First-principles data

crystal & symmetry & method & result & observed \\
\hline
CrMnFeSi & F-43m & r²SCAN & reflectivity at 450 nm 63 %; reflectivity at 550 nm 57 %; reflectivity at 633 nm 57 %; reflectivity at 650 nm 56 % & - \\
monoclinic Nb$_{6}$C$_{5}$ & - & r²SCAN & Nb 4d electron count per atom (filled states) 4.0; C 2p electron count per atom (filled states) 3.2; C 2p-band center vs. E$_{F}$ (occupied states) -4.74 eV & - \\
Ti$_{5}$WSn$_{2}$ & I4/mmm, no. 139 & r²SCAN & real part of the dielectric function at 633 nm 7.1; absorptive part ε$_{2}$ of the complex permittivity for 633 nm light 20 & - \\
La$_{8}$PtP$_{3}$Te$_{4}$ & R$\bar{3}$m, no. 166 & r²SCAN+rVV10 & V$_{zz}$(P) -0.61 ×10²¹ V/m²; quadrupole asymmetry parameter for phosphorus 0.72 & - \\
Cs$_{3}$Ru$_{2}$As$_{3}$ & P2$_{1}$/m, no. 11 & r²SCAN+rVV10 & electronic density of states at the Fermi level N(E$_{F}$) 0.64 per eV per atom & - \\
La$_{3}$SnO$_{6}$ & R$\bar{3}$, no. 148 & r²SCAN shifted to the HSE06 gap & threshold energy for direct absorption of 1 per micrometer 3.42 eV; calculated absorption threshold measured from the band-gap energy 0.12 eV; threshold energy for direct absorption of 10 per micrometer 3.42 eV; absorption coefficient at 589 nm from direct transitions 0.00 per μm; ideal PCE at 0.5 μm absorber thickness (direct transitions only) 0.7 % & - \\
La$_{2}$ScRhPd$_{2}$Sn$_{3}$ & Amm2, no. 38 & r²SCAN & electronic density of states at the Fermi level N(E$_{F}$) 0.43 per eV per atom & - \\
Ba$_{2}$Al$_{7}$Sn & P$\bar{4}$m2, no. 115 & r²SCAN & reflectivity at 450 nm 65 %; reflectivity at 550 nm 62 %; reflectivity at 633 nm 60 %; reflectivity at 650 nm 60 % & - \\
YAuGa$_{3}$ & I4mm, no. 107 & r²SCAN & free-carrier plasma frequency 4.29 eV; v$_{F}$,rms 8.98 ×10⁵ m/s; bulk resistivity × electron mean free path 25.3 ×10⁻¹⁶ Ω m²; smallest principal plasma frequency 2.63 eV; maximum plasma frequency 4.92 eV; ρ$_{0λ}$ along the best axis 19.6 ×10⁻¹⁶ Ω m² & - \\
Sc$_{5}$ZrN$_{6}$ & C2/m, no. 12 & r²SCAN & real part of the dielectric function at 633 nm 4.0; absorptive part ε$_{2}$ of the complex permittivity for 633 nm light 0.27 & - \\
YTaNi$_{2}$Sn$_{2}$ & Pmn2$_{1}$, no. 31 & r²SCAN & Y 4d electron count per atom (filled states) 2.3; centre of gravity of the occupied Y 4d states with respect to the top of the valence band -2.05 eV; Ta 5d electron count per atom (filled states) 4.0; centre of gravity of the occupied Ta 5d states with respect to the top of the valence band -2.22 eV; Ni 3d electron count per atom (filled states) 8.8; centre of gravity of the occupied Ni 3d states with respect to the top of the valence band -2.10 eV & - \\
fluorite-type PbF$_{2}$ & - & r²SCAN & electron effective mass m$_{n}$* (density of states) 2.4 m0; effective density of states in the conduction band at room temperature 9.4e+19 cm⁻³; energy distance from the lowest conduction band to the next 3.20 eV; hole effective mass m$_{p}$* 4.6 m0; hole density-of-states effective mass 20 m0; N$_{v}$ at room temperature 2.3e+21 cm⁻³ & - \\
Ca$_{2}$Au$_{2}$Zn & Immm, no. 71 & r²SCAN & free-carrier plasma frequency 5.21 eV; v$_{F}$,rms 7.77 ×10⁵ m/s; bulk resistivity × electron mean free path 14.8 ×10⁻¹⁶ Ω m²; smallest principal plasma frequency 4.42 eV; maximum plasma frequency 5.60 eV; ρ$_{0λ}$ along the best axis 12.9 ×10⁻¹⁶ Ω m² & - \\
Li$_{2}$SbAsS$_{4}$ & Imma, no. 74 & r²SCAN & Sb 5s electron count per atom (filled states) 1.9; centre of gravity of the occupied Sb 5s states with respect to the top of the valence band -7.91 eV; Sb 5p electron count per atom (filled states) 2.2; As 4s electron count per atom (filled states) 2.0; centre of gravity of the occupied As 4s states with respect to the top of the valence band -10.20 eV; As 4p electron count per atom (filled states) 2.5 & - \\
Ru2Rh5Pt5 & C2/m & r²SCAN & Ru 4d electron count per atom (filled states) 7.1; Ru 4d-band center vs. E$_{F}$ (occupied states) -3.11 eV; Rh 4d electron count per atom (filled states) 8.2; Rh 4d-band center vs. E$_{F}$ (occupied states) -2.99 eV; Pt 5d electron count per atom (filled states) 8.8; Pt 5d-band center vs. E$_{F}$ (occupied states) -4.02 eV & - \\
(NH$_{4}$)$_{2}$CrO$_{4}$ & C2/m, no. 12 & r²SCAN+rVV10 & E$_{hull}$ 95 meV per atom; cohesive energy per atom 3.86 eV atom⁻¹; density 1.99 g/cm³ & density 1.91 g/cm³ (monoclinic, 285 K) \\